| compound | space group | system | theory | remark | formation enthalpy [eV per atom] |
|---|---|---|---|---|---|
| La₃Cr₂N₆ | I4/mmm, tetragonal | ferromagnetically ordered | r²SCAN+rVV10 | doubtful: it includes the strain energy of another functional's geometry | -1.29 |